DFT results

With r2SCAN+rVV10, we obtain for Al2AsSb (Pmn2_1, No. 31) a rigidity modulus of 36 GPa and a Young's modulus (Y) of 92 GPa.
Calculations on Ba2In2Pd3PtTl2 (Pm, No. 6) with r2SCAN meta-GGA yield a density ρ of 9.38 g cm⁻³, an energy above the convex hull of competing phases of 44 meV atom⁻¹, a cohesive energy per atom of 3.70 eV per atom and a DOS at E_F of 0.58 per eV per atom.
With HSE06 hybrid DFT, we obtain for Ba3O9Sc4 (R-3, No. 148) a calculated lowest direct bandgap of 5.32 eV.
Calculations on Fe2MoO12W2 (Pbcn, No. 60) with r2SCAN+U yield a rigidity modulus of 30 GPa and a Young's modulus (Y) of 70 GPa.